Calculated properties

RaTiO₃ in Pm3̄m was studied in PBEsol, where its polycrystalline shear modulus in the Voigt-Reuss-Hill approximation equals 111.8 GPa, its E_Hill equals 276.4 GPa, its single-crystal elastic constant C11 equals 294.9 GPa, its single-crystal elastic constant C12 equals 114.1 GPa and its single-crystal elastic constant C44 equals 129.0 GPa.
Ta2BeCo3 in R-3m was studied in MACE-MPA-0 (machine-learned potential), where its polycrystalline shear modulus in the Voigt-Reuss-Hill approximation equals 79.51 GPa, its E_Hill equals 211.7 GPa, its single-crystal elastic constant C11 equals 349.8 GPa, its single-crystal elastic constant C12 equals 154.2 GPa, its single-crystal elastic constant C13 equals 137.4 GPa and its single-crystal elastic constant C33 equals 327.1 GPa.
Li₃Y₂ScS₃Te₃ in P31m was studied in PET-MAD-S 1.6 (machine-learned potential), where its polycrystalline shear modulus in the Voigt-Reuss-Hill approximation equals 19.45 GPa, its E_Hill equals 50.42 GPa, its highest Γ-point phonon frequency of the simulation cell equals 386.9 cm⁻¹, its formation energy referenced to the P3m1 phases of LiYSTe and LiScSTe equals 2.691 meV atom⁻¹, its polycrystalline Poisson's ratio ν (Hill average) equals 0.296 and its longitudinal wave speed cL in a polycrystal equals 4.155 km/s.
Pb₂SnSSe₂ in P3̄m1 was studied in PBEsol, where its polycrystalline shear modulus in the Voigt-Reuss-Hill approximation equals 31.85 GPa, its E_Hill equals 80.46 GPa, its single-crystal elastic constant C11 equals 97.04 GPa, its single-crystal elastic constant C12 equals 28.76 GPa, its single-crystal elastic constant C13 equals 44.03 GPa and its single-crystal elastic constant C33 equals 81.63 GPa.
ScSb₃Se₄Te₂ in Cm was studied in MACE-MPA-0+D3(BJ) (machine-learned potential), where its polycrystalline shear modulus in the Voigt-Reuss-Hill approximation equals 14.78 GPa, its E_Hill equals 36.94 GPa and its polycrystalline Poisson's ratio ν (Hill average) equals 0.250.
K₂AuAs in Cmcm was studied in PET-OMAD-S+D3(BJ) (machine-learned potential), where its polycrystalline shear modulus in the Voigt-Reuss-Hill approximation equals 15.08 GPa, its E_Hill equals 38.27 GPa, its polycrystalline Poisson's ratio ν (Hill average) equals 0.269, its longitudinal wave speed cL in a polycrystal equals 2.935 km/s, its shear sound speed (polycrystalline) equals 1.649 km/s and its θD^el equals 183.9 K.
Within LDA, NbIrPb in F-43m is found to have a polycrystalline shear modulus in the Voigt-Reuss-Hill approximation of 60.32 GPa, an E_Hill of 163.3 GPa, a single-crystal elastic constant C11 of 266.6 GPa, a single-crystal elastic constant C12 of 144.9 GPa and a single-crystal elastic constant C44 of 59.95 GPa.
Ga3BN2P2 in Pm was studied in PBEsol, where its polycrystalline shear modulus in the Voigt-Reuss-Hill approximation equals 83.33 GPa, its E_Hill equals 207.4 GPa, its polycrystalline Poisson's ratio ν (Hill average) equals 0.245, its empirically predicted hardness HV equals 12.58 GPa, its longitudinal wave speed cL in a polycrystal equals 7.191 km/s and its shear sound speed (polycrystalline) equals 4.181 km/s.